Calculated properties

compound	space group	theory	remark	result
LiGaRh4O8	F-43m, #216	r²SCAN	-	electrons per atom (filled shells, O 2p) 4.9; band centre from the valence band top (filled shells, O 2p) -4.79 eV
Ba6SbAs2P	P21/c	r²SCAN+rVV10 shifted to the HSE06 gap	-	calculated onset above band gap 0.29 eV; onset of direct absorption at 10 per μm 2.02 eV; direct absorption at 589 nm 12 per μm; efficiency of an ideal solar cell 0.5 μm thick by direct absorption 24.1 %
alpha-lithium ditellurite	-	r²SCAN+rVV10	-	gap slope with pressure -170 meV/GPa; calculated gap slope with log volume 4.73 eV; calculated least direct gap slope with log volume 4.80 eV; hydrostatic bulk modulus 27.9 GPa
C12H24INaO6	R-3, #148	r²SCAN+rVV10	-	nearest neighbours (H–C) 1.09 Å; nearest neighbours (C–O) 1.43 Å; nearest neighbours (Na–O) 2.32 Å; nearest neighbours (H–I) 3.33 Å
Sc4ZnGa3	R-3m, #166	r²SCAN	-	interband ε2 (3 eV) 16; interband ε2 (5 eV) 8.0
Ti5WZn4	P4/mmm, #123	r²SCAN	-	volume 16 Å³/atom
ScRh2Cu	P4/mmm, #123	r²SCAN	-	permittivity at 633 nm (ε1) 7.7; permittivity at 633 nm (ε2) 20
C15H24Cl2FeN24O8	R3, #146	r²SCAN+rVV10	-	electrons per atom (filled shells, N 2p) 2.8; band centre from the valence band top (filled shells, N 2p) -5.26 eV; electrons per atom (filled shells, H 1s) 0.6; band centre from the valence band top (filled shells, H 1s) -6.48 eV; electrons per atom (filled shells, Cl 3p) 1.4; band centre from the valence band top (filled shells, Cl 3p) -8.27 eV
Y2Hf3Zn2	R3m, #160	r²SCAN	-	formation energy -0.1 eV/atom
Rb3Pm2ErS6	C2/m, #12	r²SCAN+rVV10	-	mean electron effective mass 0.55 m_e
SrMgIn2Ga2	P-3m1, #164	r²SCAN	-	states at the Fermi level per eV per atom of its element (Sr 4d) 0.55; states at the Fermi level per eV per atom of its element (In 5s) 0.082; states at the Fermi level per eV per atom of its element (In 5p) 0.33; states at the Fermi level per eV per atom of its element (Ga 4s) 0.080; states at the Fermi level per eV per atom of its element (Ga 4p) 0.40
C6H8O2	C2/m	r²SCAN+rVV10 shifted to the HSE06 gap	-	refractive index at 589 nm (nearly perpendicular to the ab plane) 1.62; refractive index at 589 nm (along b) 1.64; refractive index at 589 nm (at 3° from a) 1.64
RbNaNpCl6	P-31c	r²SCAN+rVV10 shifted to the HSE06 gap	-	refractive index at 589 nm (across c) 1.65; refractive index at 589 nm (along c) 1.64
PrPdIn	P-62m, #189	r²SCAN	-	field gradient Vzz (In) -2.94 ×10²¹ V/m²; field gradient's asymmetry (In) 0.56; quadrupole coupling size (In) 54.9 MHz; highest NQR line (In) 8.92 MHz
Ba2CaPd4Ge3	P-4m2	r²SCAN	-	states at the Fermi level per eV per atom of its element (Ba 5d) 0.57; states at the Fermi level per eV per atom of its element (Ca 3d) 0.29; states at the Fermi level per eV per atom of its element (Pd 4d) 0.28; states at the Fermi level per eV per atom of its element (Ge 4s) 0.042; states at the Fermi level per eV per atom of its element (Ge 4p) 0.71
Rh7Te	Fm-3m, #225	r²SCAN	metallic, and in good metals electrons carry most of the heat	bulk over shear modulus 2.09; longitudinal sound speed 5.78 km/s; transverse sound speed 3.12 km/s; mean sound speed 3.49 km/s; Debye temperature 426 K; minimum lattice thermal conductivity 1.1 W/(m K)